Within r2SCAN+rVV10, a neutral Se vacancy in Ag2MgSnSeS3 (space group Cm) is found to have a change in total cell magnetization due to one vacancy of 0.00 μ_B.